CdBr2, sheet by DFT-PBEsol → ionization potential 7.17 eV
GaB3N2P2, two-dimensional (2D) nanosheet by vdW-DF3-opt2 (remark: doubtful) → ionization potential 5.38 eV
Mo2WS6, two-dimensional (2D) nanosheet, biaxial in-plane strain ε = +4.5% by rev-vdW-DF2 → ionization potential 5.75 eV
SnCdSeTe, two-dimensional (2D) nanosheet by DFT (r2SCAN) (remark: doubtful) → ionization potential 4.87 eV
Ge2SSe3, two-dimensional (2D) nanosheet by DFT (r2SCAN) (remark: doubtful) → ionization potential 6.07 eV
AlSe, sheet by DFT-PBEsol → ionization potential 5.90 eV
WS2, two-dimensional (2D) nanosheet, biaxial in-plane strain ε = +1% by DFT-PBEsol → ionization potential 5.78 eV
AgF, two-dimensional (2D) nanosheet, biaxial in-plane strain ε = +1% by LAK → ionization potential 5.48 eV
TiSn2Se6, sheet, +2% biaxial strain in its plane by DFT-PBEsol → ionization potential 5.82 eV
InTe, two-dimensional (2D) nanosheet, at the lattice parameters of InSe by r2SCAN+D3(BJ) → ionization potential 5.15 eV
AmOCl, two-dimensional (2D) nanosheet by hybrid DFT (HSE06) → ionization potential 6.68 eV
AgP2BiSe6, sheet by DFT-PBEsol (remark: doubtful) → ionization potential 5.68 eV
NbSe2Cl2, two-dimensional (2D) nanosheet, -2% in-plane uniaxial strain perpendicular to the shortest lattice vector by DFT (r2SCAN) → ionization potential 5.54 eV
Ga2SeS, two-dimensional (2D) nanosheet by DFT-PBEsol (remark: doubtful) → ionization potential 5.95 eV
NpTeO5, two-dimensional (2D) nanosheet by DFT (r2SCAN) → ionization potential 6.59 eV
USbAsO6, two-dimensional (2D) nanosheet, biaxial in-plane strain ε = +3% by MGGAC (remark: doubtful) → ionization potential 7.08 eV